Simulation summary

According to r2SCAN+rVV10, a top Si atom (originally bonded to 4 O) carrying 1 hfac (the surface has 1 H on its O atoms) on amorphous SiO2 with 1.4 free OH per nm² (1.45 nm² cell) (remark: a state may be metastable; another Si also takes a fifth neighbour, which the equation doesn't show; one patch of a glass that a learned potential made; the site is in a strained three-membered ring; the surface is metastable, as it has a lower form) has a Δz(Si), outward positive of -0.38 angstrom.